Calculations on a free-standing 1.09 nm thick (110) film of Ru2Al3 (I4/mmm) (5 atomic layers, 300 K, current along [1-1-1]) with DFT-r2SCAN (remark: not checked against measurements) yield a ballistic conductance per width G/W at -0.2 eV relative to the Fermi level of 4.13 G₀/nm, a ballistic conductance per width G/W at -0.1 eV relative to the Fermi level of 4.64 G₀/nm, a ballistic conductance per width G/W at +0.1 eV relative to the Fermi level of 5.18 G₀/nm and a ballistic conductance per width G/W at +0.2 eV relative to the Fermi level of 5.39 G₀/nm. Calculations on an unsupported (111) film with a thickness of 3.12 nm, made of cubic AuAl$_{2}$ (Fm$\bar{3}$m) (27 atomic layers thick, terminated on each side by Al 0.87 Å above the next Au plane before relaxation, current in the [10$\bar{1}$] direction at 300 K) with PBEsol on rescaled r2SCAN geometries (remark: not checked against measurements) yield a ballistic conductance normalised to width of 24.8 G₀/nm, a ballistic Landauer conductance per cross-sectional area G/A of 0.616 ×10¹⁵ S/m², an area-normalized ballistic conductance relative to bulk of 0.858 and a fraction of bulk conductivity at the same constant scattering time of 0.637. With DFT-r2SCAN, we obtain for an unsupported (100) film with a thickness of 1.75 nm, made of cubic CoSi (P2$_{1}$3) (thickness: 32 atomic layers, both terminations: Co/Si, cut 0.87 Å above the next Co/Si layer, top-face adsorbate: H (ordered, 5.2 atoms/nm²), T: 300 K, current: in-plane <100> axis of higher conductance) (remark: not checked against measurements; magnetic here, unlike the bulk, perhaps spuriously; functionals differ widely on its moments) a ballistic conductance normalised to width of 4.08 G₀/nm, a ballistic Landauer conductance per cross-sectional area G/A of 0.180 ×10¹⁵ S/m², an area-normalized ballistic conductance relative to bulk of 2.75, a fraction of bulk conductivity at the same constant scattering time of 3.39, a G↑/(G↑ + G↓) in the ballistic limit (↑ = majority spin) of 63 % and a ballistic conductance normalised by that of the bare film for the same transport direction of 0.925. Calculations on an unsupported (110) film with a thickness of 1.43 nm, made of cubic ScAl (Pm$\bar{3}$m) (6 atomic layers thick, [1$\bar{1}$0] transport direction, T = 300 K) with DFT-r2SCAN (remark: not checked against measurements) yield a ballistic conductance per width G/W at -0.2 eV relative to the Fermi level of 6.90 G₀/nm, a ballistic conductance per width G/W at -0.1 eV relative to the Fermi level of 6.57 G₀/nm, a ballistic conductance per width G/W at +0.1 eV relative to the Fermi level of 7.19 G₀/nm and a ballistic conductance per width G/W at +0.2 eV relative to the Fermi level of 7.89 G₀/nm.